Computed values

At the DFT-PBEsol level, a single Cu adatom atop a coherently strained Zn monolayer on Cu(111) (remark: not checked against measurements; the added element's arrangement is assumed) shows a ΔE$_{hop}$, easy direction of 0.019 eV.

According to r²SCAN+rVV10, a single Co adatom on Ru(0001) covered by one pseudomorphic Mo layer (remark: not checked against measurements; functionals disagree on its spin; the added element's arrangement is assumed) has a ΔE$_{hop}$, easy direction of 0.136 eV.

At the r²SCAN+rVV10 level, a single Ru adatom on Ta(110) with Bi in a quarter of its top layer (remark: not checked against measurements; a lower route may have been missed; a lower site may have been missed; the adatom is metastable, as it's lower once it enters or rearranges the surface; it may sink or react before it hops; probably depends on the cell's size; the added element's arrangement is assumed) shows a ΔE$_{hop}$, easy direction of 1.312 eV, an activation energy for surface diffusion by hopping, second-lowest-barrier direction of 1.359 eV and an activation barrier for atomic exchange between the adatom and the surface layer of 1.349 eV.